Calculations on Sc8Ga2Bi in C2/m with DFT (r2SCAN) yield a bulk modulus of 66 GPa.
Calculations on FeRu6Al5 in Cmmm, orthorhombic with DFT (r2SCAN) yield a bulk modulus of 224 GPa.